Computed values

r²SCAN run on amorphous InGaZnO4 cooled from the melt at 270 K/ps, O atom (bonded to 2 In, 1 Ga and 1 Zn; 3.98 Å from the defect) at interstitial H (charge -1; as H on metal; nearest metals In at 1.8 Å, In at 1.9 Å, In at 2.6 Å, Zn at 3.2 Å and In at 3.6 Å) (remark: such values missed their lab check; a learned potential made the glass; usually not the lowest form at this charge) finished: nuclear quadrupole coupling constant C_Q of ¹⁷O = -3.37 MHz, quadrupolar asymmetry parameter η_Q = 0.76
HSE06 on r2SCAN geometries run on Ga2O3 in the amorphous phase, O atom (bonded to 3 Ga; 3.41 Å from the defect) at an O vacancy holding two H (charge 0; as two H on metals; the missing O was bonded to 3 Ga; nearest metals Ga at 1.6 Å, Ga at 1.8 Å, Ga at 2.7 Å, Ga at 2.8 Å and Ga at 3.4 Å) (remark: such values missed their lab check; a learned potential made the glass) finished: nuclear quadrupole coupling constant C_Q of ¹⁷O = 5.28 MHz